{"formula": "CaIn₂Se₄", "sg": "R3̄m, rhombohedral", "xc": "G0W0 from r²SCAN, before the exciton", "calculated G₀W₀ quasiparticle gap (excitonic effects neglected) [eV]": 1.42}
{"formula": "CdZnSeS", "sg": "I2₁2₁2₁, orthorhombic", "xc": "the study of doping limits (r²SCAN+rVV10, against HSE06's band edges)", "p-type doping limit above the VBM [eV]": -0.26, "upper limit of the Fermi level under n-type doping, measured down from the CBM [eV]": -0.44, "larger of the n-type and p-type doping limits [eV]": -0.26}
{"formula": "Be3Hg2Si5As10", "sg": "I-4", "case": "(310) surface", "xc": "r²SCAN+rVV10", "surface energy [J/m²]": 0.89}
{"formula": "(010)-oriented Cu₃SeI₂ surface", "sg": "Imm2, orthorhombic", "xc": "r²SCAN", "surface energy [J/m²]": 0.15}
{"formula": "Na7O3(OH)", "sg": "Cmc21", "xc": "r²SCAN+rVV10", "E_form [eV/atom]": -1.38}
{"formula": "Sr₇Pt₄Ag₂Sb₆Cl₂", "sg": "R3̄m, rhombohedral", "xc": "r²SCAN+rVV10", "ρ_calc [g/cm3]": 7.02, "signed distance to the hull of all other phases (positive above) [meV atom⁻¹]": 32, "E_coh [eV/atom]": 4.28, "total DOS at the Fermi energy [per eV per atom]": 0.38}
{"formula": "(310)-oriented HfSnO₄ surface", "sg": "Pmmm, orthorhombic", "xc": "r²SCAN", "surface energy [J/m²]": 1.48}
{"formula": "Zr₄AgSe₂", "sg": "I4/mmm, tetragonal", "xc": "r²SCAN", "modulus of rigidity (G) [GPa]": 37, "Young's modulus (Y) [GPa]": 91}
{"formula": "NaSr₃GaSbAsTe₂", "sg": "P2₁/c, monoclinic", "xc": "r²SCAN+rVV10", "net spin moment [μB/atom]": 0.00}
{"formula": "Ca₅Au₂Tl₄", "sg": "Pbam, orthorhombic", "xc": "r²SCAN", "net spin moment [μB/atom]": 0.00}
{"formula": "YTeCl", "sg": "Pnma, orthorhombic", "xc": "r²SCAN+rVV10", "cell volume per atom [Å³/atom]": 31.5}
{"formula": "Y₂ON", "sg": "I4₁/amd, tetragonal", "xc": "r²SCAN+rVV10", "cell volume per atom [Å³/atom]": 14.1}
{"formula": "ordered BeSe₀.₇₅S₀.₂₅", "sg": "Pmn2₁, orthorhombic", "case": "substitutional As on the Se site (As_Se)", "xc": "the study of a defect (r²SCAN, against HSE06's band edges, with one trapped carrier's self-interaction removed)", "defect formation enthalpy at mid-gap E_F under the growth conditions most favourable to the defect [eV]": 0.21}
{"formula": "(311)-oriented ScRu₂Al surface", "sg": "Fm3̄m, cubic", "xc": "r²SCAN", "workfunction [eV]": 3.56}
{"formula": "Ba₃Sr₄O₇", "sg": "Immm, orthorhombic", "xc": "r²SCAN", "ρ_calc [g/cm3]": 5.46, "signed distance to the hull of all other phases (positive above) [meV atom⁻¹]": 36, "E_coh [eV/atom]": 5.22}
{"formula": "ScMn₆Sn₇", "sg": "Cm, monoclinic", "xc": "r²SCAN", "E_form [eV/atom]": -0.06}
{"formula": "Ni₁₄Cu₁₀Ag₃", "sg": "P3̄m1, trigonal", "case": "neutral Cu-site vacancy (V_Cu), Cu-rich growth conditions", "xc": "r²SCAN", "formation energy E_f [eV]": 1.22}
{"formula": "Pb₂La₂O₇", "sg": "Fd3̄m, cubic", "xc": "r²SCAN+rVV10", "ρ_calc [g/cm3]": 8.06, "signed distance to the hull of all other phases (positive above) [meV atom⁻¹]": -114, "E_coh [eV/atom]": 5.50}
{"formula": "MoO₂Cl₂", "sg": "Cmc2₁, orthorhombic", "xc": "r²SCAN+rVV10", "ρ_calc [g/cm3]": 3.24, "signed distance to the hull of all other phases (positive above) [meV atom⁻¹]": -38, "E_coh [eV/atom]": 4.53, "observed": "MoO2Cl2 (phase not stated): density 3.31 g/cm³ (290 K)"}
{"formula": "Mg₃TeSe₂", "sg": "Imm2, orthorhombic", "xc": "r²SCAN+rVV10", "modulus of rigidity (G) [GPa]": 16, "Young's modulus (Y) [GPa]": 43}
{"formula": "(101̄0)-oriented BaCaSiO₄ surface", "sg": "P3, trigonal", "xc": "r²SCAN", "remark": "perhaps lowered by a distortion", "surface energy [J/m²]": 1.05}
{"formula": "Y₃Pd₂", "sg": "P4/mbm, tetragonal", "case": "spin-restricted", "xc": "r²SCAN", "cell volume per atom [Å³/atom]": 24.1}
{"formula": "Sb2SiO5", "sg": "Cmc21", "xc": "r²SCAN", "net spin moment [μB/atom]": 0.00}
{"formula": "Tl₂Si₄O₉", "sg": "P6₃/m, hexagonal", "xc": "r²SCAN", "ρ_calc [g/cm3]": 5.89, "signed distance to the hull of all other phases (positive above) [meV atom⁻¹]": 43, "E_coh [eV/atom]": 5.76}
{"formula": "Ni₆CuZnN₂", "sg": "Pm3̄m, cubic", "xc": "GGA-PBEsol", "ρ_calc [g/cm3]": 8.37, "signed distance to the hull of all other phases (positive above) [meV atom⁻¹]": -2, "total DOS at the Fermi energy [per eV per atom]": 0.96}
{"formula": "Mn3Ta8S16", "sg": "Pmna", "xc": "r²SCAN+rVV10", "cell volume per atom [Å³/atom]": 17.9}
{"formula": "Ba₄O(O₂)₃", "sg": "I4/mmm, tetragonal", "xc": "r²SCAN", "ρ_calc [g/cm3]": 5.64, "signed distance to the hull of all other phases (positive above) [meV atom⁻¹]": 14, "E_coh [eV/atom]": 4.74}
{"formula": "In2Ti6N7", "sg": "P-3m1", "case": "neutral Ti vacancy", "xc": "r²SCAN", "ΔM_tot per vacancy [μB]": 0.00}
{"formula": "(0001)-oriented Zr₂C surface", "sg": "R3̄m, rhombohedral", "xc": "r²SCAN+rVV10", "workfunction [eV]": 4.51}
{"formula": "Be2ZnH6", "sg": "Ibam", "case": "(110) surface", "xc": "r²SCAN", "surface energy [J/m²]": 0.20}
{"formula": "Ti4SeS", "sg": "P4mm", "xc": "r²SCAN+rVV10", "net spin moment [μB/atom]": 0.00}
{"formula": "Ba5SrO6", "sg": "C2/m", "case": "(131) surface", "xc": "r²SCAN", "ionization energy [eV]": 3.19}